{"formula": "Fe2La2B2C", "sg": "C2/m, No. 12", "xc": "DFT-r2SCAN", "elastic constant (C44) [GPa]": 18.7, "elastic constant (C55) [GPa]": 45.7, "elastic constant (C66) [GPa]": 59.2, "elastic constant (C15) [GPa]": -9.2, "elastic constant (C25) [GPa]": 5.7, "elastic constant (C35) [GPa]": -13.2}
{"formula": "LaIrSi (lanthanum iridium silicide)", "sg": "P213, No. 198", "xc": "DFT-r2SCAN", "unscreened plasma energy of free electrons [eV]": 2.52, "lowest plasmon [eV]": 14.21, "sunlight absorbed by an opaque piece [%]": 48, "daylight through a 10 nm film [%]": 25, "mean interband ε2 from 800 to 2500 nm": 28}
{"formula": "C11H12N4O", "sg": "P-1", "xc": "r²SCAN+rVV10 shifted to the HSE06 gap", "onset of direct absorption at 1 per μm [eV]": 4.16, "calculated onset above band gap [eV]": 0.06, "onset of direct absorption at 10 per μm [eV]": 4.28, "direct absorption at 589 nm [per μm]": 0.00, "efficiency of an ideal solar cell 0.5 μm thick by direct absorption [%]": 0.0}
{"formula": "Ce-Ir compound CeIr3", "sg": "R-3m, No. 166", "xc": "DFT-r2SCAN", "width of hyperbolic range [eV]": 0.00, "mean interband ε2 from 800 to 2500 nm": 72}
{"formula": "Ag3TiS4 (silver titanium sulfide)", "sg": "P-43m, No. 215", "xc": "r²SCAN+rVV10", "mean Bader charge (Ag) [e]": 0.44, "mean Bader charge (Ti) [e]": 1.71, "mean Bader charge (S) [e]": -0.76}
{"formula": "YFe2B2 (yttrium iron boride)", "sg": "I4/mmm, No. 139", "xc": "DFT-r2SCAN", "shear modulus [GPa]": 87.0, "Young's modulus [GPa]": 217, "Poisson ratio": 0.24, "density [g/cm³]": 6.19, "hydrostatic bulk modulus [GPa]": 133, "universal anisotropy index": 2.4}
{"formula": "FeRuIrSi", "sg": "F-43m", "xc": "DFT-r2SCAN", "electrons per atom (filled shells, Si 3p)": 2.9, "band centre from the Fermi level (filled shells, Si 3p) [eV]": -5.82}
{"formula": "Mg-Zn-Ga compound MgZnGa2", "sg": "P4/mmm, No. 123", "xc": "DFT-r2SCAN", "resistivity times mean free path along worst axis [×10⁻¹⁶ Ω m²]": 7.89}
{"formula": "CrSnF4 (chromium tin fluoride)", "sg": "C2/c, No. 15", "xc": "r²SCAN+U", "mean Bader basin volume (Cr) [Å³]": 11.4, "mean Bader basin volume (Sn) [Å³]": 19.0, "mean Bader basin volume (F) [Å³]": 14.3}
{"formula": "Ta-Nb-Ru compound Ta2NbRu", "sg": "Fm-3m, No. 225", "xc": "DFT-r2SCAN", "calculated band gap with spin-orbit coupling [eV]": 0.00}
{"formula": "CsRbTiSe2S", "sg": "C2/m", "xc": "r²SCAN+rVV10", "mean electron effective mass [electron masses]": 4.10}
{"formula": "Al2IrO6 (aluminum iridium oxide)", "sg": "P42/mnm, No. 136", "xc": "DFT-r2SCAN", "net magnetic moment [μB per atom]": 0.0}